Computed values

Within DFT-HSE06, hole transport in tetragonal SrSm₂Al₂O₇ [I4/mmm] is found to have a Seebeck coefficient at 900 K (doping 1e+18 per cm³) of 810 μV/K, a Seebeck coefficient at 900 K (doping 1e+19 per cm³) of 612 μV/K, a Seebeck coefficient at 900 K (doping 1e+20 per cm³) of 415 μV/K and a Seebeck coefficient at 900 K (doping 1e+21 per cm³) of 232 μV/K.

Mobile electrons in trigonal lutetium oxysulphide [P3̄m1] was studied in HSE06+SOC, where its Seebeck coefficient at 900 K (doping 1e+18 per cm³) equals -645 μV/K, its Seebeck coefficient at 900 K (doping 1e+19 per cm³) equals -448 μV/K, its Seebeck coefficient at 900 K (doping 1e+20 per cm³) equals -262 μV/K and its Seebeck coefficient at 900 K (doping 1e+21 per cm³) equals -115 μV/K.